When the reaction Hf* + SiF4(g) → [1 Si in Hf's place]* + HfF4(g) at a top Hf atom (originally bonded to 6 O) on m-HfO2(-111), clean surface (1.31 nm² supercell) is calculated with rev-vdW-DF2//r²SCAN+rVV10 (remark: not checked against measurements), the reaction energy ΔE of the surface conversion is 2.17 eV.